crystal, space group, functional, hot-electron scattering time for polar LO-phonon emission [fs], rate of energy dissipation of a hot electron by POP scattering [eV/ps], hot-electron effective mass [m₀], hot-hole Fröhlich scattering time for phonon emission [fs], hot-hole energy loss rate via polar optical phonon emission [eV/ps], hot-carrier effective mass (holes) [m₀]
Li2CdSe2, P3m1, DFT-r2SCAN, 11.3, 2.060, 0.187, 4.8, 4.925, 1.112